Calculated properties

When TeSe2 [C2, no. 5] (-0.8% [010] uniaxial strain) is calculated with rVV10 (remark: doubtful: it relaxed to a cell whose proportions differ from the given one's by over 8%), the energy relative to the unstrained cell is 0.116 meV/atom and the uniaxial stress, positive in tension is -0.181 GPa. We ran AM05 on SnLaAg [I4/mmm, no. 139] (remark: doubtful: the average over energy may be far from the value at the Fermi level itself, and can even change the other way) and found that its density of states within about 0.2 eV of the Fermi level is 1.048 states/eV per atom. We ran WC on SnGe7Pb4 [P3m1] and found that its calculated band gap is 0.00 eV. We ran r2SCAN on PtSTe [F-43m, no. 216] (remark: without LO-TO splitting) and found that its highest zone-center phonon frequency is 320 cm-1. When Ti2VSiC4 [P3m1, no. 156] (uniaxial ε_[11-20] = -1.5%, ε⊥ = 0) is calculated with PET-OMat-S (machine-learned potential), the lowest optical phonon at the zone centre (negative if imaginary) is 90.72 cm⁻¹. We ran PBEsol on KBaAs [P63/mmc] and found that its bulk modulus is 29 GPa. We ran HSE06 on AlCu2BSe4 [I-4, no. 82] and found that its calculated band gap is 2.65 eV. We ran PBEsol on L21 InAg2La and found that its formation energy is -0.38 eV/atom.